Computed values

| compound | system | method | remark | result |
|---|---|---|---|---|
| free-standing (001) slab of polar orthorhombic (Pca21) ZrO2 with 6 cation layers | polar axis c, 1×2 cell, with 2 × (OH⁻ added on the positive face and H⁺ added on the negative face), doped with 1 Mg for Zr and 1 O vacancy per 53 Å² cell, dopants in the outermost cation layer at the polarization's negative face | LDA on r2SCAN+rVV10 geometries | the same calculation in r2SCAN+rVV10 missed its lab check; the doped film is only metastable with the dopants in the middle; includes a rearrangement of a face with the dopants in the middle | segregation energy from the film's middle (negative if favorable) -0.889 eV per Mg |
| amorphous InGaO_x (In/Ga = 2/1) | In atom (with a share of the trapped electrons; neighbours O at 2.11, 2.12, 2.24 and 2.39 Å; nearest metal Ga at 2.65 Å; 3.33 Å from the defect) at interstitial H (charge -1; as a hydroxyl; nearest metals In at 2.4 Å, Ga at 2.4 Å, In at 2.6 Å, In at 2.6 Å and In at 3.1 Å) | HSE06 on r2SCAN geometries | such values missed their lab check, which had only other elements; a learned potential made the glass; metals trap two of the electrons, and in HSE06 such forms are almost never as stable as charge +1; includes a lasting rearrangement of the glass; the sign means little, as η is near 1 | quadrupole coupling C_Q of ¹¹⁵In -350 MHz; field-gradient asymmetry η 1 |
| elemental silicon | Cl–Se defect pair (Cl_i–Se_Si), in its lowest form at each charge | hybrid DFT (HSE06) | it may have changed its form; a charge isn't stable at this strain | change in formation energy at -2% biaxial strain in the (001) plane in the most favourable orientation (charge 0) 210 meV |
| bare Cu(111) | band of the symmetric Mo-C stretch of C bonded to Mo and O (mixed with the skeletal bend at C bonded to Mo and O; one mode per cell) at the reacting site after the step Mo(CO)6 → Mo(CO)5* + CO*, 0.9 nm² cell | r2SCAN+rVV10 | the product may have lower forms | mean length of the stretching bonds 2.017 Å; Cartesian force constant between the bond's two atoms (along the bond) 8.9 eV/Å²; share of the named motion in the band 76 % |